With r2SCAN+rVV10, we obtain for Y<sub>7</sub>N<sub>6</sub>F<sub>2</sub> (R-3m) a density ρ of 5.75 g/cm^3, a cohesive energy of 6.50 eV/atom and a density of states at the Fermi level of 0.139 per eV per atom. With DFT (r2SCAN), we obtain for Li<sub>4</sub>HfTiO<sub>6</sub> (C2/c) a density ρ of 5.11 g/cm^3, an energy above the convex hull of competing phases of 20 meV/atom and a cohesive energy of 5.79 eV/atom. Calculations on LaB<sub>2</sub> (P6/mmm) with DFT (r2SCAN) yield a density ρ of 6.42 g/cm^3, a cohesive energy of 5.70 eV/atom and a density of states at the Fermi level of 0.587 per eV per atom. Calculations on CsRhGe (P4/nmm) with DFT (r2SCAN) yield a density ρ of 4.58 g/cm^3, an energy above the convex hull of competing phases of -73 meV/atom, a cohesive energy of 3.78 eV/atom and a density of states at the Fermi level of 0.39 per eV per atom.